First-principles data

Within MS1, a Si dopant on a N site (Si_N) in In6NP5 (P3m1) (site fraction 1/4) (remark: doubtful: the moment doesn't fit the electron count, so bands are partly filled on this k-mesh) is found to have a calculated occupied-unoccupied gap of 0.000 eV. A neutral missing P atom (v_P) (next to 1 Al and 3 In) in In2AlP3 (C222) (24 atoms/cell) was studied in DD-r2SCANH, where its calculated occupied-unoccupied gap equals 0.000 eV. Within hybrid DFT (HSE06), a Sb dopant on a Te site (Sb_Te) (next to 4 Hg) in CdHg4Se2Te3 (F222) (site fraction 1/9) is found to have a calculated occupied-unoccupied gap of 0.000 eV. A neutral missing As atom (v_As) (site 5 of 7) in InGa5AlAs7 (R3m) (42 atoms/cell) was studied in hybrid DFT (HSE06), where its calculated occupied-unoccupied gap equals 0.000 eV and its maximum atom-resolved spin moment equals 0.129 μB.